CsCl-type CsAu [Pm-3m], start: HSE06
functional: G₀W₀@HSE06 with spin-orbit coupling
classification margin from one-shot GW: 2.69 eV
E_inv (G0W0, negative for inverted bands): 2.69 eV